Computed values

hybrid DFT (HSE06) run on Y4Ga2O (I4/mmm), neutral Y-on-Ga antisite, 35-atom cell, from the pure elements (remark: doubtful: it includes the strain energy of another functional's geometry) finished: formation enthalpy = 3.99 eV
hybrid DFT (HSE06) run on 4H-GeC (P63mc), neutral Ge-on-C antisite (site 1 of 2), 32-atom cell, C-rich (remark: doubtful: it includes the strain energy of another functional's geometry) finished: formation enthalpy = 2.59 eV
GAM run on Pt12MnTi3 (P4/mmm, No. 123), neutral Ti-site vacancy (V(Ti)) (site 1 of 2), relative to the pure elements, supercell of 32 atoms (remark: doubtful: it includes the strain energy of another functional's geometry) finished: formation enthalpy = 3.30 eV
r²SCAN+D3(BJ)-ATM+SOC run on Y8GeSe3S3 (R-3m), neutral S interstitial, 30-atom cell, from the pure elements (remark: doubtful: it includes the strain energy of another functional's geometry) finished: formation enthalpy = -4.90 eV
DFT-LDA run on TiCrAgS4 (I212121, No. 24), neutral Ag-site vacancy (V(Ag)), relative to the pure elements, supercell of 28 atoms (remark: doubtful: it includes the strain energy of another functional's geometry) finished: formation enthalpy = 0.82 eV
OFR2 run on InNiNb4C2 (P-6m2, No. 187), neutral In antisite on the Nb site (In(Nb)) (site 2 of 2), relative to the pure elements, supercell of 32 atoms (remark: doubtful: it includes the strain energy of another functional's geometry) finished: formation enthalpy = 2.12 eV
r²SCAN+rVV10 run on W3TaS3Se5 (Cm, No. 8), neutral Ta interstitial (Ta(i)), relative to the pure elements, supercell of 24 atoms (remark: doubtful: the cells may differ in a second way, such as a distortion that only some of them made, so their differences needn't come from the stated change) finished: formation enthalpy = 1.56 eV
DFT (PBEsol) run on PdIrCa6Sr2 (Fm-3m, No. 225), neutral Pd interstitial (Pd(i)), relative to the pure elements, supercell of 30 atoms finished: formation enthalpy = -0.72 eV